{"compound": "amorphous HfSiO4 with a crystalline NbAlC2 overlayer, with 7 interfacial O atoms per nm²", "method": "r2SCAN meta-GGA", "remark": "a learned potential made the glass; this method failed its lab check", "effective work function [eV]": 4.265}
{"compound": "largely disordered PbW on amorphous HfO2 with 7 O/nm² between them", "method": "r2SCAN meta-GGA", "remark": "a learned potential made the glass; this method failed its lab check", "effective work function [eV]": 4.584}
{"compound": "amorphous ZrO2 with a crystalline Nb3Be overlayer, with 7 interfacial O atoms per nm²", "method": "r2SCAN meta-GGA", "remark": "a learned potential made the glass; this method failed its lab check", "effective work function [eV]": 3.837}
{"compound": "amorphous ZrO2 with a crystalline Mo3Pt overlayer, with 7 interfacial O atoms per nm²", "method": "r2SCAN meta-GGA", "remark": "a learned potential made the glass; this method failed its lab check", "effective work function [eV]": 4.583}